Simulation summary

- CoAgIr (Imm2): GGA-PBEsol DOS near E_F (about ±0.2 eV) 0.904 states/eV per atom, ⟨v_F⟩ 3.091 10⁵ m/s, spin polarization ratio near the Fermi energy -6.92 %, highest spin moment of any atom 1.588 μ_B
- Cd2FeCoBr8, sheet: r²SCAN (remark: doubtful: the cell isn't fully relaxed) highest spin moment of any atom 3.739 μ_B
- Fe₉Co₇ (Pm3̄m): GGA-PBEsol spin polarization ratio near the Fermi energy -40.06 %, highest spin moment of any atom 2.695 μ_B
- (100)-oriented Hf₃Ti₂N₅ surface (C2/m), 18.2-Å-thick slab: r²SCAN DOS near E_F (about ±0.2 eV) 0.404 states/eV per atom
- CaPd2Ge2 (I4/mmm), (100) surface, 4.3 Å film: LDA DOS near E_F (about ±0.2 eV) 0.725 states/eV per atom
- A15 Nb₃Pb (Pm3̄n), neutral H in an interstitial position, in the lead-rich limit, using a cell of 32 atoms: r²SCAN (remark: doubtful: it includes the strain energy of another functional's geometry) formation energy -0.2 eV
- (100)-oriented tetragonal zirconium dioxide surface, 5.4-Å-thick slab: GGA-PBE computed band gap 2.5 eV; vs measured: bulk ZrO2 (tetragonal, P42/nmc): band gap = 5.8 eV
- LaYAl₂O₆ (R32), Ba atom occupying an Y lattice site, 1 of 4 replaced: GGA-PBE lattice parameter a 5.393 Å, lattice constant c 13.09 Å, mean distance between the dopant and its 3 nearest neighbours 2.588 Å, volumetric strain based on volume per atom 1.863 %
- (001)-oriented FeB-type manganese monoboride surface (Pnma), 8.1-Å-thick slab: GGA-PBEsol total magnetic moment per atom 0.8 μB per atom
- (110)-oriented HfFeSe surface (F4̄3m), 10.1-Å-thick slab: GGA-PBEsol (remark: doubtful) surface energy γ 1.6 J m⁻²
- ZrHf3O8 (Cmmm), (100) surface, 3.4 Å film: r²SCAN+D3(BJ)-ATM workfunction 5.9 eV
- HfZr₃Se₄S₄ (C2): GFN1-xTB (tight binding) mean atomic volume 25 Å³/atom